First-principles data

Q: What does HSE06 on r2SCAN+rVV10 geometries give for vacancy-compensated Ga-doped Pca2₁ ZrO2, Ga on 12.5% of cation sites and vacancies on 3.12% of O sites (ε = 0% (biaxial), (111) film, Zr28Ga4O62 SQS supercell, uniform P reversal along the tetragonal-mediated path) (remark: not checked against measurements; the polar phase is strongly distorted; the reversed state isn't stable)?
A: The activation energy to reach the tetragonal phase is 4.5 meV per formula unit.

Task: estimate the r2SCAN+rVV10 result for vacancy-compensated Ba-doped Pca2₁ Hf0.5Zr0.5O2, Ba on 6.25% of cation sites and vacancies on 3.12% of O sites (ε = +2% (biaxial), (111) film, Hf15Zr15Ba2O62 SQS supercell, uniform P reversal along the tetragonal-mediated path) (remark: not checked against measurements; the polar phase is strongly distorted; the tetragonal structure is distorted; the reversed state isn't stable).
Answer: activation energy to reach the tetragonal phase 21.9 meV per formula unit